Compound & Symmetry & Case & Theory & Remark & Energy of substitution [eV] \\
\hline
monoclinic YPd6Cu6 & C2/m & substitutional In on the Pd site (InPd) (site 3 of 3), substituted fraction x = 1/12 & r2SCAN+SOC & doubtful: it includes the strain energy of another functional's geometry & -0.19 \\
monoclinic Be2Si2P3As & C2 & substitutional Ge on the Si site (GeSi), substituted fraction x = 1/16 & vdW-DF-cx & doubtful: it includes the strain energy of another functional's geometry & 0.40 \\
tetragonal RhSn2 & I4/mcm & substitutional Nb on the Rh site (NbRh), substituted fraction x = 1/8 & PBEsol & - & 1.25 \\
CaAl2B2O7 & R32 & In substituting for Al, 1 in 8 & LDA & doubtful: it includes the strain energy of another functional's geometry & 4.88 \\
orthorhombic Pt2PdAl & Fmmm & substitutional Sn on the Al site (SnAl), substituted fraction x = 1/8 & PET-MAD-S 1.6 (machine-learned potential) & - & 1.25 \\
cubic Sc4As3Se & Pm-3m & substitutional P on the Se site (PSe), substituted fraction x = 1/4 & SG4 & - & 0.36 \\
rhombohedral MgZnAl4O8 & R3m & substitutional S on the O site (SO) (next to 2 Al, 1 Mg and 1 Zn), substituted fraction x = 1/16 & LDA & doubtful: it includes the strain energy of another functional's geometry & 5.44 \\
Y4CS3 & I4/mmm & Cl substituting for S (site 1 of 2), 1 in 12 & HSE06 & - & 1.47 \\
L12 ScIr3 & Pm-3m & Hf substituting for Sc, 1 in 8 & HSE06 & - & -0.79 \\
monoclinic NiC4N2H8O4 & C2/m & substitutional Cl on the O site (ClO), substituted fraction x = 1/8 & r2SCAN+rVV10 & - & 3.07 \\
NiAs-type AlAs & P63/mmc & substitutional Re on the Al site (ReAl), substituted fraction x = 1/36 & MACE-MPA-0 (machine-learned potential) & - & 1.37 \\
Pd2BiO4 & P-1 & Pb substituting for Pd (site 3 of 4), 1 in 8 & PET-MAD-S 1.6 (machine-learned potential) & - & -0.43 \\
tetragonal ordered Ge0.4Si0.6 & I41 & substitutional Ga on the Si site (GaSi) (next to 1 Ge and 3 Si), substituted fraction x = 1/24 & PET-MAD-S 1.6 (machine-learned potential) & - & 0.08 \\
CaBe2Ge2-type ThCo2P2 & - & substitutional Bi on the P site (BiP) (4-fold site), substituted fraction x = 1/12 & r2SCAN+rVV10 & doubtful: it includes the strain energy of another functional's geometry & 4.03 \\
Ba2CaTaO6 & C2/m & Na substituting for Ca, 1 in 4 & optB88-vdW & doubtful: it includes the strain energy of another functional's geometry & 5.03 \\
ZrMo2O8 & C2/m & W substituting for Mo, 1 in 8 & optB86b-vdW & doubtful: it includes the strain energy of another functional's geometry & -0.19 \\
orthorhombic TaRh & Pmma & substitutional Ti on the Ta site (TiTa) (site 1 of 2), substituted fraction x = 1/12 & r2SCAN & - & -0.45 \\
monoclinic Ni2Zr2Ge3 & P21/m & substitutional Au on the Ni site (AuNi), substituted fraction x = 1/8 & r2SCAN & - & 1.22 \\
trigonal Hf2ZrNbS8 & P3m1 & substitutional Br on the S site (BrS) (site 1 of 8), substituted fraction x = 1/32 & r2SCAN+D3(BJ) & - & 0.42 \\
L12 Pt3Sn & Pm-3m & substitutional Y on the Sn site (YSn), substituted fraction x = 1/8 & r2SCAN & - & -2.59 \\
rhombohedral Ba6Ni5O15 & R32 & substitutional Ga on the Ni site (GaNi) (site 2 of 3), substituted fraction x = 1/5 & r2SCAN & - & -2.25 \\
KBS$_{2}$ & R-3c & rubidium atom occupying a potassium lattice site, 1 in 6 & HSE06 & - & 0.00 \\
orthorhombic Cu3SbSe4 & Pmn21 & substitutional Te on the Se site (TeSe) (site 1 of 3), substituted fraction x = 1/16 & MS-B86bl & doubtful: it includes the strain energy of another functional's geometry & 0.21 \\
trigonal Ba3SrNb2O9 & P-3m1 & substitutional As on the O site (AsO) (6-fold site), substituted fraction x = 1/18 & PBEsol & - & 6.23 \\